Calculated properties

Calculations on Co on C's site in C (Fd-3m) (charge +1) with PBEsol (partly with r2SCAN force constants) + T-matrix (remark: not checked against measurements; from a small supercell, whose images affect the defect strongly) yield a phonon frequency at the scattering resonance of 7.6 THz. With r2SCAN + T-matrix, we obtain for In at the C position (In_C) in 4H-SiC (4H polytype, hexagonal (h) C site, charge +1, 2 unpaired electrons) (remark: not checked against measurements; the defect's scattering is probably a little low; a weak resonance can come from the cell's size; leaves out scattering by the defect's spin or reorientation) a phonon frequency at the scattering resonance of 3.1 THz.